Calculated properties

We ran PBEsol+D3(BJ) on Mg1 S4 Se2 Zn5 [P3m1, No. 156] (-2% isotropic strain within the (0001) plane) and found that its V/N is 20 Å^3/atom.
We ran HSE06 hybrid DFT on Ag3 Cd1 In2 Pd3 Pt3 [Cmm2, No. 35] and found that its V/N is 17 Å^3/atom.
When Al1 C2 Hf1 [P4/mmm, No. 123] (+1.2% strain applied along the [001] axis) is calculated with vdW-DF-cx, the V/N is 11 Å^3/atom.
When MgZn2O3 [I-4m2] (at 2 GPa) is calculated with AM05, the V/N is 12 Å^3/atom.
We ran DFT (PBEsol) on Ca4 O9 Ta2 [P63/m, No. 176] and found that its V/N is 14 Å^3/atom.
We ran DFT-LDA on Ge5 Pb3 [Pmm2, No. 25] and found that its V/N is 27 Å^3/atom.
When Bi2 Ir1 Li1 O6 [R3, No. 146] (-3.6% isotropic strain within the (11-20) plane) is calculated with r2SCAN meta-GGA, the V/N is 12 Å^3/atom.
We ran HSE12 on Cd1 Hg1 Mg1 Te4 Zn1 [Pm, No. 6] and found that its V/N is 33 Å^3/atom.